{"compound": "titanium platinum nickel silicide Ti2PtNiSi2", "space_group": "R3m", "system": "neutral vacancy on the Ti sublattice (VTi) (10-fold site), 24-atom cell, from the pure elements", "method": "LAK", "remark": "doubtful: it includes the strain energy of another functional's geometry", "formation energy [eV]": 4.27}
{"compound": "palladium oxide Pd2O3", "space_group": "Cmmm", "system": "neutral C interstitial (C_i), 30-atom cell, Pd-rich", "method": "optB88-vdW", "remark": "doubtful: it includes the strain energy of another functional's geometry", "formation energy [eV]": 2.13}
{"compound": "Ti-Nb-Co compound TiNbCo4", "space_group": "C2/m", "system": "neutral N interstitial (N_i), 36-atom cell, from the pure elements", "method": "r2SCAN", "remark": "doubtful: it includes the strain energy of another functional's geometry", "formation energy [eV]": -0.42}
{"compound": "Mo-Pt-Ni compound MoPtNi4", "space_group": "F-43m", "system": "neutral vacancy on the Ni sublattice (VNi), 24-atom cell, from the pure elements", "method": "r2SCAN", "formation energy [eV]": 0.80}
{"compound": "yttrium scandium aluminum nitride YSc3Al2N6", "space_group": "C2/m", "system": "neutral vacancy on the N sublattice (VN) (next to 3 Al, 2 Sc and 1 Y), 36-atom cell, from the pure elements", "method": "SCAN+rVV10", "remark": "doubtful: it includes the strain energy of another functional's geometry", "formation energy [eV]": 3.98}
{"compound": "zirconium titanium niobium nitride ZrTiNbN3", "space_group": "I4mm", "system": "neutral vacancy on the Nb sublattice (VNb), 30-atom cell, from the pure elements", "method": "PET-OMat-S (machine-learned potential)", "formation energy [eV]": 0.57}
{"compound": "yttrium zirconium phosphide Y2ZrP3", "space_group": "I4/mmm", "system": "neutral Zr self-interstitial (Zr_i), 30-atom cell, from the pure elements", "method": "OFR2", "remark": "doubtful: it includes the strain energy of another functional's geometry", "formation energy [eV]": 3.11}
{"compound": "hafnium zirconium selenide HfZr3Se8", "space_group": "R-3m", "system": "neutral Li interstitial (Li_i), 24-atom cell, from the pure elements", "method": "rev-vdW-DF2", "remark": "doubtful: it includes the strain energy of another functional's geometry", "formation energy [eV]": -1.74}